Calculated properties

Compound & Symmetry & Case & Theory & Remark & Result \\
\hline
hydroxylated m-ZrO2(-111) surface at a bridging OH coverage of 4.5 nm⁻² & - & band of the rock of CH3 bonded to Si (mixed with the antisymmetric Si-C stretch of CH3 bonded to Si; the 2nd highest in wavenumber of 3 such; 2 modes per cell) at the reacting site after the step O-H* + SiMe3(NMe2) → O-SiMe3* + HNMe2, 1.3 nm² surface cell & rev-vdW-DF2 & such values missed their lab check in r2SCAN+rVV10; the product may have lower forms & intensity-weighted band center in the harmonic approximation 742 cm⁻¹ \\
MoCl5 on F- and NH-terminated β-Si3N4(0001) (6.0 and 6.0 per nm², respectively) & - & undissociated, 0.67 molecules/nm² & HSE06-D3//r2SCAN+rVV10 & not checked against measurements & adsorption energy E_ads (negative = exothermic) -0.75 eV \\
hfac ligand loss from Ir(hfac)(CO)* to give Ir(CO)* and hfac* on Ir(211) & - & hfac: hexafluoroacetylacetonate & RPBE//rev-vdW-DF2 & this method puts whole depositions too far uphill & ΔEr (each adsorbed species calculated separately) -0.86 eV \\
the first transition state in the aqueous cleavage of the Ge-O bond of Ge(OH)3-OSi(OH)3 (a cluster model of SiGe's oxide) by HCl & - & 3 further explicit waters, etchant at 1 mol/L, its parts already together, associative path; at this point: Ge-Cl forms & ωB97M-V/SMD//B3LYP-D4 & - & Ge-O Wiberg bond order (bond to the leaving group) 0.70; IAO atomic charge at the Ge centre 1.70 e; IAO-derived partial atomic charge on the O being displaced -0.98 e; Wiberg bond order (WBO) of the forming germanium–chlorine bond 0.30 \\
EI fragmentation PN + e⁻ → N⁺ + P + 2e⁻ in the gas phase & - & parent molecule: phosphorus mononitride & r2SCAN-D4//ωB97X-D3(BJ) & not checked against measurements & minimum energy thermochemically required for the reaction at 0 K 20.69 eV \\
bare Ru(0001) & - & full inhibitor layer of FC6H4NH2 (bound by FC6H4NH2 → C6H5NF* + ½ H2), 1.57 nm² cell, 2.5 molecules per nm² & r2SCAN+rVV10 & this method missed its lab check on layers' densities and losses & total reaction energy of the layer divided by its number of molecules -2.17 eV; ΔE for re-adding the most weakly bound molecule to the layer -0.95 eV \\
aqueous conversion of [Co(C3H4N2)(OH)(H2O)4]⁺ (octahedral, quartet, ligand bound by 1 ring N, protonated at ring N) to [Co(C3H4N2)(OH)(H2O)3]⁺ (trigonal bipyramidal, quartet, ligand bound by 1 ring N, protonated at ring N) & - & balanced by liquid water; ligand, in any protonation state: imidazole & PBE0-D3(BJ)/SMD//B3LYP-D4 with no outer waters & not checked against measurements & standard Gibbs free energy change at 25 °C -1.6 kJ/mol \\
O at an interstitial site of the asymmetric 31° (-5 -3 4)/(-3 2 1) grain boundary in θ-CuAl2 & - & site ranked 46 of 88 by stability with a machine-learned interatomic potential (1 = most stable), 0.91 solute atoms/nm² & r²SCAN & - & minimum O-Al distance 1.82 Å; oxygen solute atomic volume from Voronoi tessellation 11.2 Å3 \\
the second intermediate in the aqueous cleavage of the Si-O bond of Si(C2H5)(OH)2-OSiH3 (a cluster model of a low-k film or a silane's monolayer) by HF with H3O⁺ & - & 3 further explicit waters, etchant at 1 mol/L, its parts already together, associative path; at this point: adduct & B3LYP-D4/C-PCM & - & internuclear distance of the scissile Si–O bond to the leaving group 1.943 Å; internuclear separation R(Si–F) of the new bond 1.692 Å; angle between the newly bound group and the leaving group at the reaction center 170 deg \\
quartz (silicon dioxide) & P3221 & O-site F adjacent to a vacancy on the Si sublattice (F_O–V_Si), charge state -2, total spin 1/2, approximate point group C1 & HSE06 & HSE06, which gave the structure, may spread the hole too far & net unpaired spin on all fluorine atoms combined 0.00 electrons; net unpaired spin on all oxygen atoms combined 0.98 electrons; net unpaired spin on all silicon atoms combined 0.02 electrons \\
Σ13 (320)[001] symmetric tilt grain boundary in L12 Al3Sc & - & - & r2SCAN + Landauer transport & this method missed its lab check on pure metals' clean boundaries; a lower structure may exist & specific resistance (resistance × area) 2.37 fΩ m²; mean reflection coefficient for electrons 57.6 %; areal Landauer conductance 0.2432 ×10¹⁵ S/m² \\
gas-phase dissociation nPrSH → CH3CH2CH2S + H & - & parent molecule: 1-propanethiol & PBE0-D3(BJ)//ωB97X-D3(BJ) & not checked against measurements & bond dissociation energy at 0 K 3.55 eV \\
Si(110):H (one H atop each top-layer Si atom) at an added H coverage of 1.6 per nm² & - & removal of one surface atom as SiH4(g), 1.25 nm² supercell & RPBE//r2SCAN+rVV10 & not checked against measurements; a rebuilt layer, which a real surface needn't reach; an upper bound & minimum removal energy over the sites sampled, any ligands coming from the surface 1.58 eV \\
amorphous oxide with a metal composition of In:Ga:Zn = 5:1:6 & - & O atom (neighbours Zn at 1.94 Å (which has 3 O), In at 2.09 Å (6 O), In at 2.16 Å (6 O); 3.1 Å from the defect) at an O vacancy (charge 0; the missing O was bonded to 1 In, 1 Ga and 1 Zn; nearest metals Zn at 1.5 Å, Ga at 1.7 Å, In at 2.7 Å, Zn at 3.2 Å and Zn at 3.4 Å) & r²SCAN & such values missed their lab check; a learned potential made the glass; it may ionize in a larger cell & ¹⁷O quadrupole coupling constant (C_Q) 4.00 MHz; EFG asymmetry parameter η 0.51 \\
gas-phase SbClBr fragmenting into SbBr and atomic chlorine & - & - & B2GP-PLYP-D3(BJ)//ωB97X-D3(BJ) & not checked against measurements & bond dissociation energy at 0 K 3.14 eV \\
oxygen vacancy (V_O) close to the interface between amorphous Al2O3 and amorphous SiO2 & - & at a depth of 2.1 Å in amorphous Al2O3 from interface 1, 3-fold coordinated by Al & HSE06 & one site in one model; a metastable level; this method missed its lab check & ε(+1/0) − E_VBM, a-Al2O3 3.36 eV; EC − Et (+1/0, a-Al2O3) 2.08 eV; ε(+1/0) − E_VBM, a-SiO2 3.88 eV; EC − Et (+1/0, a-SiO2) 3.59 eV \\